DFT results

Within PBE+U, MnSrGe2O7 (Cmcm, No. 63) is found to have a largest spin moment on one atom of 2.750 μB.
ordered Sn0.75Si0.25O2 (R-3, No. 148) was studied in MACE-MPA-0 (machine-learned potential), where its volume equals 10.4 Å³ per atom.